Calculated properties

Compound	Symmetry	Case	Method	Remark	Result
beta-Ga2O3	C2/m	potassium-for-gallium substitution (K_Ga), charge +2, spin 2, on the Ga site with 4 O at a mean 1.84 Å, about C1 symmetry, nucleus: O with 3 Ga at 1.86 to 2.01 Å, 5.29 Å from the atom with the most spin	HSE	a lower, rearranged state exists; the ground state is unsure	spin-up minus spin-down p occupation in the atom's PAW sphere 0.312 electrons
Si2N2O	Cmc21	nitrogen antisite on the oxygen site neighboring a fluorine-for-oxygen substitution (N_O–F_O), charge +1, spin 1/2, about Cs symmetry, nucleus: N with 2 Si at 1.70 Å, part of the defect and with the most spin	HSE	-	spin-up minus spin-down p occupation in the atom's PAW sphere 0.525 electrons
wurtzite AlN	P63mc	Be on Al's site next to interstitial H, charge -1, spin 1/2, about Cs symmetry, nucleus: N with 4 Al at 1.87 to 1.92 Å and 1 H at 2.14 Å, 2.14 Å from the atom with the most spin	HSE	this charge is never the stable one	spin-up minus spin-down p occupation in the atom's PAW sphere 0.036 electrons
MgO	-	nitrogen-for-oxygen substitution neighboring a boron-for-magnesium substitution (N_O–B_Mg), charge -1, spin 1/2, about Cs symmetry, nucleus: O with 5 Mg at 1.97 to 2.05 Å, 2.89 Å from the atom with the most spin	HSE	this charge is never the stable one	spin-up minus spin-down p occupation in the atom's PAW sphere 0.019 electrons
GaN	-	lithium-for-gallium substitution neighboring an iron-for-gallium substitution (Li_Ga–Fe_Ga), charge 0, spin 5/2, about C1 symmetry, nucleus: N with 1 Fe at 1.85 Å, 2 Ga at 1.95 to 1.96 Å and 1 Li at 2.15 Å, 1.85 Å from the atom with the most spin	HSE	the ground state is unsure; may be spin-contaminated	spin-up minus spin-down p occupation in the atom's PAW sphere -0.227 electrons
α-Al2O3	-	magnesium-for-aluminum substitution neighboring a carbon-for-oxygen substitution (Mg_Al–C_O), charge -1, spin 1, about C1 symmetry, nucleus: O with 3 Al at 1.81 to 1.99 Å and 1 Mg at 2.08 Å, 2.65 Å from the atom with the most spin	HSE	-	spin-up minus spin-down p occupation in the atom's PAW sphere 0.044 electrons
monoclinic HfO2	-	tin-for-hafnium substitution neighboring a magnesium-for-hafnium substitution (Sn_Hf–Mg_Hf), charge -1, spin 1/2, about C1 symmetry, nucleus: O with 1 Sn at 2.04 Å and 2 Hf at 2.07 to 2.18 Å, 2.72 Å from the atom with the most spin	HSE	this charge is never the stable one	spin-up minus spin-down p occupation in the atom's PAW sphere 0.034 electrons
rutile TiO2	P42/mnm	Os on Ti's site, charge +3, spin 1/2, about D2h symmetry, nucleus: O with 1 Os at 1.88 Å and 2 Ti at 2.07 to 2.09 Å, 1.88 Å from the atom with the most spin, mean of 4 alike	HSE	-	spin-up minus spin-down p occupation in the atom's PAW sphere 0.053 electrons
cubic Y2O3	Ia-3	hydrogen interstitial defect neighboring a germanium-for-yttrium substitution (H_i–Ge_Y), charge +1, spin 1/2, on the Y site with 6 O at a mean 2.28 Å, about C1 symmetry, nucleus: O with 3 Y at 2.23 to 2.25 Å, 2.59 Å from the atom with the most spin	HSE	this charge is never the stable one	spin-up minus spin-down p occupation in the atom's PAW sphere 0.062 electrons
HfSiO4	I41/amd	titanium-for-hafnium substitution neighboring a phosphorus-for-silicon substitution (Ti_Hf–P_Si), charge 0, spin 1/2, about C2v symmetry, nucleus: O with 1 P at 1.52 Å, 1 Hf at 2.16 Å and 1 Ti at 2.62 Å, 2.62 Å from the atom with the most spin, mean of 2 alike	HSE	-	spin-up minus spin-down p occupation in the atom's PAW sphere 0.004 electrons
HfZrO4	Pc	sulfur-for-oxygen substitution (S_O), polar orthorhombic phase, Hf and Zr in alternate (001) planes, charge +1, spin 1/2, on the O site with 2 Hf and 1 Zr at a mean 2.11 Å, about C1 symmetry, nucleus: O with 2 Zr at 2.05 to 2.14 Å and 1 Hf at 2.14 Å, 3.02 Å from the atom with the most spin	HSE	this charge is never the stable one	spin-up minus spin-down p occupation in the atom's PAW sphere 0.015 electrons
4H-SiC	P63mc	Be on Si's site next to Ti on Si's site, 4H polytype, charge -1, spin 1/2, on the hexagonal site of Si and the quasi-cubic site of Si, about C1 symmetry, nucleus: Be with 3 C at 1.82 to 1.84 Å, part of the defect, 2.25 Å from the atom with the most spin	HSE	-	spin-up minus spin-down p occupation in the atom's PAW sphere 0.021 electrons
antiferrodistortive SrTiO3	-	mercury-for-titanium substitution (Hg_Ti), charge -1, spin 1/2, about C1 symmetry, nucleus: Ti with 6 O at 1.87 to 2.08 Å, 3.93 Å from the atom with the most spin	HSE	this charge is never the stable one; some of the distortion may be the host's own	spin-up minus spin-down p occupation in the atom's PAW sphere 0.005 electrons; d-projected spin magnetization within the atom's PAW sphere 0.011 electrons
α-quartz SiO2	P3221	Ga on Si's site next to Mg on Si's site, charge 0, spin 1/2, about C1 symmetry, nucleus: O with 1 O at 1.33 Å and 1 Si at 1.72 Å, 1.33 Å from the atom with the most spin	HSE	-	spin-up minus spin-down p occupation in the atom's PAW sphere 0.258 electrons
monoclinic ZrO2	-	germanium-for-zirconium substitution neighboring a gallium-for-zirconium substitution (Ge_Zr–Ga_Zr), charge 0, spin 1/2, about C1 symmetry, nucleus: O with 1 Ge at 1.88 Å and 1 Zr at 2.37 Å, with the most spin	HSE	a lower, rearranged state exists	spin-up minus spin-down p occupation in the atom's PAW sphere 0.507 electrons
β-Si3N4	P63/m	mercury-for-silicon substitution (Hg_Si), charge 0, spin 1, about Cs symmetry, nucleus: N with 2 Si at 1.71 Å and 1 Hg at 2.16 Å, 3.15 Å from the atom with the most spin	HSE	-	spin-up minus spin-down p occupation in the atom's PAW sphere 0.381 electrons
h-BN	P63/mmc	Be on B's site next to Be on B's site, at the measured lattice, charge 0, spin 1, about C1 symmetry, nucleus: Be with 3 N at 1.60 to 1.65 Å, part of the defect, 1.6 Å from the atom with the most spin	HSE	-	spin-up minus spin-down p occupation in the atom's PAW sphere 0.003 electrons
hexagonal GeO2	-	sulfur-for-oxygen substitution (S_O), charge +1, spin 1/2, about C1 symmetry, nucleus: O with 2 Ge at 1.74 to 1.75 Å, 3.39 Å from the atom with the most spin	HSE	a lower, rearranged state exists	spin-up minus spin-down p occupation in the atom's PAW sphere 0.008 electrons